Simulation summary

Q: What does r2SCAN+rVV10 shifted to the HSE06 gap give for Cl6InRb2Tl3 in No. 12?
A: The long-wavelength refractive index is 1.93, the ε_inf is 3.72, the n at 589 nm is 2.01, the Δn(λ → ∞) is 0.002, the Δn at 589 nm is 0.006 and the Abbe number is 15.

Task: estimate the r2SCAN shifted to the HSE06 gap result for In2Li3O6Pd in No. 12.
Answer: long-wavelength refractive index 2.15, ε_inf 4.60, n at 589 nm 2.35, Δn(λ → ∞) 0.108, Δn at 589 nm 0.185 and lowest photon energy with direct absorption coefficient α_dir ≥ 1 μm⁻¹ 2.07 eV

Q: What does r2SCAN+rVV10 shifted to the HSE06 gap give for Cs2GeH4 in No. 11?
A: The long-wavelength refractive index is 1.69, the ε_inf is 2.85, the n at 589 nm is 1.75, the Δn(λ → ∞) is 0.054, the Δn at 589 nm is 0.068 and the Abbe number is 14.

Task: estimate the r2SCAN+rVV10 shifted to the HSE06 gap result for Mg2SiTe4 in No. 62.
Answer: long-wavelength refractive index 2.75, ε_inf 7.54, n at 589 nm 3.07, Δn(λ → ∞) 0.147, Δn at 589 nm 0.182 and lowest photon energy with direct absorption coefficient α_dir ≥ 1 μm⁻¹ 2.35 eV

Task: estimate the r2SCAN shifted to the HSE06 gap result for K2RhAgH6 in P-3m1.
Answer: long-wavelength refractive index 1.91, ε_inf 3.64, n at 589 nm 1.99, Δn(λ → ∞) 0.292, Δn at 589 nm 0.380 and Abbe number 14

Task: estimate the r2SCAN shifted to the HSE06 gap result for MnS4Zn3 in No. 156.
Answer: long-wavelength refractive index 2.29, ε_inf 5.24, n at 589 nm 2.39, Δn(λ → ∞) 0.014, Δn at 589 nm 0.023 and Abbe number 17

Task: estimate the r2SCAN shifted to the HSE06 gap result for AgCe3S7Si in No. 173.
Answer: long-wavelength refractive index 2.37, ε_inf 5.64, n at 589 nm 2.47, Δn(λ → ∞) 0.025, Δn at 589 nm 0.029 and Abbe number 18

Q: What does r2SCAN shifted to the HSE06 gap give for Ag2F4Zn in No. 55?
A: The long-wavelength refractive index is 1.73, the ε_inf is 2.99, the n at 589 nm is 1.76, the Δn(λ → ∞) is 0.027, the Δn at 589 nm is 0.026 and the Abbe number is 30.